According to HSE06-D3(BJ)//r2SCAN+rVV10, the etch step (*Si)2(*SiH)SiH + HCl(g) → (*Si)2SiHCl + *SiH2 (HCl breaking the Si-Si dimer bond; biaxially strained by +2%) on Si(100)-(2×1), with one H on each dimer atom (1.23 nm² cell) (remark: its k-points omit Γ, so the gap may be too wide) has a computed energy gap Eg of the thin slab with its surface states prior to the reaction of 2.08 eV, a slab HOMO energy vs. vacuum before the reaction step of -5.67 eV, a slab conduction band minimum (CBM) including surface states, relative to vacuum, before reaction of -3.59 eV, a computed gap between the highest occupied and lowest unoccupied levels of the thin slab at the TS, including surface states of 2.11 eV and a computed Eg of the thin slab with adsorbed products, surface states included of 2.12 eV.
According to B2GP-PLYP-D3(BJ)//ωB97X-D3(BJ), F-atom loss on electron ionization of gaseous ZrH2F2 (products: ZrH2F⁺ + F + 2 e⁻) (remark: not checked against measurements) has a thermochemical threshold at 0 K of 14.46 eV.
According to optB88-vdW//rev-vdW-DF2, H abstraction from NH3* forming NH2* and H* on Ru(0001) functionalized with 1.9 acac per nm² (1.59 nm² cell, acac: acetylacetonate) (remark: the same calculation in rev-vdW-DF2 missed its lab check on clean surfaces' barriers; the barrier may be too high, as the path starts above the reactants' lowest state; any barrier to entering the layer is left out) has an apparent activation energy relative to the gas-phase reactant of 0.18 eV.
According to RPBE//r2SCAN+rVV10, the etch step *WO2F + *F → WO2F2(g) (the W is an adatom, and takes F from the terrace) on W(110) with 0.9 F per nm² on its terrace (1.13 nm² cell) (remark: not checked against measurements) has a reaction energy to the separated products of 2.49 eV, a ΔE to the adsorbed final state, prior to desorption of 0.63 eV, a desorption energy of the product molecule of 1.86 eV, an energy change to the adsorbed product in its lowest-energy binding mode found of 0.24 eV and a negative of the adsorption energy of the gaseous product in its most stable adsorbed form found of 2.25 eV.
According to r2SCAN, 6.25 cat.% Y + 3.12 cat.% Si co-doped tetragonal HfO2 (P42/nmc) with compensating O vacancies on 1.56% of O sites (fully relaxed Hf29Y2SiO63 supercell, one special quasi-random structure) (remark: not checked against measurements; the tetragonal cell has distorted in this method) has a shortest lattice parameter of the pseudocubic cell of 5.083 Å, a bpc (apc ≤ bpc ≤ cpc) of 5.104 Å and a longest pseudocubic axis of 5.164 Å.
According to r2SCAN, a hydrogen interstitial defect in gallium nitride (GaN) (in the lowest-energy configuration along its migration path) (remark: a rival form or path lies close; not checked against measurements) has a lowest eigenvalue of the elastic dipole tensor in charge state +1, with the Fermi level at the VBM (positive for lattice expansion) of 8.3 eV, an elastic dipole tensor, middle principal component, q = +1, EF at VBM, positive if the defect expands the lattice of 8.3 eV and a highest elastic dipole principal value for the defect with charge +1, Fermi level at the top of the valence band (expansion positive) of 9.6 eV.
At the r2SCAN+rVV10 level, SiH2I2 on am-InGaZnO4 with a surface OH concentration of 6.9×10¹⁴ cm⁻² (molecularly adsorbed at 0.86 per nm²) (remark: not checked against measurements; one small patch, and a learned potential made the glass; the surface is metastable, as it has a lower form; at best metastable, as a reacted form is lower in r2SCAN+rVV10) shows an energy of adsorption, negative when adsorption is favorable of -0.91 eV.
At the PBE0-D3(BJ)//ωB97X-D3(BJ) level, the gas-phase dissociative ionization e⁻ + Rh(MeCp)(C2H4)2 → Rh(C2H4)2⁺ + MeCp + 2 e⁻ (remark: not checked against measurements; a ground state's spin is unsure) shows a thermochemical threshold at 0 K of 10.20 eV.